Calculated properties

When C18H18ClFeN in P-1 is calculated with HSE06, the calculated E_gap is 4.03 eV. We ran r2SCAN+rVV10 on PdSnS4 (palladium tin sulfide) in P2/m and found that its calculated E_gap is 0.47 eV. When Mg6GaSn5 intermetallic in P2/m is calculated with r²SCAN, the calculated E_gap is 0.00 eV. When LaCuMgSe3 (lanthanum copper magnesium selenide) in P21/m is calculated with HSE06, the calculated E_gap is 1.53 eV. We ran HSE06 on Na2HgZrSe4 (sodium mercury zirconium selenide) in P2/m and found that its calculated E_gap is 0.89 eV. When Mo2Ir3B5 (molybdenum iridium boride) in Imm2 is calculated with r²SCAN, the calculated E_gap is 0.00 eV. We ran HSE06 on K2NaHoCl6 (potassium sodium holmium chloride) in P21/c (remark: 4f levels left out) and found that its calculated E_gap is 7.03 eV. We ran r²SCAN on LiAgHgCl4 (lithium silver mercury chloride) in Imma and found that its calculated E_gap is 1.47 eV. When LaScS3 (lanthanum scandium sulfide) in Pnma is calculated with HSE06, the calculated E_gap is 0.98 eV. When Ca3RhN3 in P63/m is calculated with HSE06, the calculated E_gap is 0.59 eV. When Na5TlSn3 intermetallic in P21/c is calculated with HSE06, the calculated E_gap is 0.47 eV. When cesium neodymium tetraphosphate (CsNdP4O12) in P21/c is calculated with HSE06 (remark: 4f levels left out), the calculated E_gap is 7.54 eV. When BaSrCu2O4 (barium strontium copper oxide) in P4/mmm is calculated with HSE06, the calculated E_gap is 1.93 eV. When V2CS2 in P-3m1 is calculated with HSE06, the calculated E_gap is 0.00 eV. When Ca6AgIn5 intermetallic in P2/m is calculated with r²SCAN, the calculated E_gap is 0.00 eV. When AcNpN2I in P21/m is calculated with HSE06, the calculated E_gap is 2.26 eV. When Mg4PdPtGe2 (magnesium palladium platinum germanide) in P-6m2 is calculated with r²SCAN, the calculated E_gap is 0.00 eV. We ran HSE06 on BaPdHfSe3 (barium palladium hafnium selenide) in Cmcm and found that its calculated E_gap is 0.48 eV. When TlDyIn2Cl6 (thallium dysprosium indium chloride) in R3 is calculated with r2SCAN+rVV10 (remark: 4f levels left out), the calculated E_gap is 3.26 eV. When TaAu3Po4 in P-43m is calculated with r2SCAN+rVV10, the calculated E_gap is 0.61 eV. When palladium ditelluride (PdTe2) in Pa-3 is calculated with r²SCAN, the calculated E_gap is 0.00 eV. In the lab, PdTe2 (C6, P-3m1) shows a band gap of 0 eV (a metal, no gap). When Sr6Ca2La in P-1 is calculated with r²SCAN, the calculated E_gap is 0.00 eV. We ran HSE06 on Ba3Fe2O6 (barium iron oxide) in I4/mmm and found that its calculated E_gap is 3.01 eV. When Cm2SnS5 in Pbam is calculated with HSE06, the calculated E_gap is 0.79 eV.